First-principles data

| Crystal | Symmetry | System | Method | Remark | Result | measured |
|---|---|---|---|---|---|---|
| SnB2VO6 | R-3 | under uniaxial strain of -1.6% in the [0001] direction | DFT-HSE06 | - | average transverse strain 0.330 % | - |
| Hf2TiSe6 | C2/m | under uniaxial strain of -0.5% in the [010] direction | HSE06+D3 | - | theoretical minimum direct band gap 0.722 eV; strain energy 0.257 meV/atom; axial stress under uniaxial loading (tensile positive) -0.611 GPa | - |
| Y2Ru2O7 pyrochlore | - | (001) in-plane biaxial strain of -1% | DFT-PBEsol | - | net spin moment 0.06 μ_B/atom | - |
| ErCoC | P42/mmc | -0.8% uniaxial strain along [100] | DFT-r2SCAN | - | DOS within ~0.2 eV of E_F 0.543 states/eV per atom; spin polarization ratio near the Fermi energy -41.76 %; largest atomic spin magnetic moment 2.914 Bohr magnetons | - |
| AgCo4MnSe8 | F-43m | - | PET-OMat-S (machine-learned potential) | - | mean atomic volume 19.3 Å³ per atom | - |
| Ag5Pd3Al | Imm2 | (010) in-plane biaxial strain of +1.2% | DFT-PBEsol | - | DOS within ~0.2 eV of E_F 0.309 states/eV per atom; strain energy 2.615 meV/atom; average in-plane stress (tensile positive) 2.363 GPa | - |
| Ir2Rh4Al3Sn3 | Pmmm | - | DFT-r2SCAN | - | formation energy -0.59 eV/atom | - |
| CoAl5 | P4/mmm | - | PET-OMat-S (machine-learned potential) | - | elastic tensor component C44 17.92 GPa; Hill-averaged Poisson ratio 0.351; aggregate compressional wave velocity V_P 6.100 km/s; aggregate shear-wave velocity V_S 2.920 km/s; θ_D^el 397.8 K | - |
| WMo2S6 | - | sheet, +3% biaxial strain in its plane | Stillinger-Weber (force field) | - | strain energy 20.14 meV/atom; mean normal membrane stress (tension positive) 3.578 N/m | - |
| La4ZnAg5 | Amm2 | - | optPBE-vdW | - | DOS within ~0.2 eV of E_F 0.884 states/eV per atom | - |
| Y3ScGa2Se6 | Cm | (100) in-plane biaxial strain of +0.8% | HISS | - | theoretical band-gap energy 0.00 eV | - |
| Al6P4SbAs | C222 | - | DFT-HSE06 | - | theoretical band-gap energy 1.80 eV | - |
| V5CrFe4 | P4/mmm | - | SevenNet-l3i5 (machine-learned potential) | - | incompressibility 232 GPa | - |
| Mn5P3 | I4/mcm | - | DFT-PBEsol | without LO-TO splitting | highest Γ-point phonon frequency 448 cm⁻¹ | - |
| NbCoSi | R-3m | - | SevenNet-l3i5 (machine-learned potential) | - | frequency of the lowest Γ-point optical mode (negative values denote imaginary frequencies) 122.2 cm⁻¹ | - |
| Kr | P63/mmc | - | PET-OMAD-S+D3(BJ) (machine-learned potential) | - | mean atomic volume 137.6 Å³ per atom | - |
| Ca3CePd4 | P4/mmm | - | MACE-MPA-0 (machine-learned potential) | without LO-TO splitting | highest Γ-point phonon frequency 200 cm⁻¹ | - |
| Nb4W2CoNi | R-3m | -1% biaxial strain in the (0001) plane | DFT (LDA) | - | mean atomic volume 14.9 Å³ per atom | - |
| CsMg3ZnPAs2 | Pmm2 | - | MACE-MPA-0+D3(BJ) (machine-learned potential) | - | frequency of the lowest Γ-point optical mode (negative values denote imaginary frequencies) 48.79 cm⁻¹ | - |
| HfNiAgAl | F-43m | - | HSE12 | without LO-TO splitting | highest Γ-point phonon frequency 300 cm⁻¹ | - |
| W4NiGaS8 | F-43m | - | DFT-r2SCAN | - | formation energy -0.73 eV/atom | - |
| Ba2LuBiO6 | Fm-3m | - | DFT-PBEsol | - | mean atomic volume 15.4 Å³ per atom | - |
| ZnAl2Se4 | R-3m | +3% biaxial strain in the (0001) plane | vdW-DF-C09 | - | theoretical band-gap energy 0.81 eV | unstrained ZnAl2Se4 (I-4): band gap = 3.68 eV (single crystal, 10 K, direct, from A exciton series limit, E\|\|c, excitonic reflection spectra) |
| WB4 | Immm | [100]–[010] shear strain: +1.12% | DFT (LDA) | - | DOS within ~0.2 eV of E_F 0.094 states/eV per atom | - |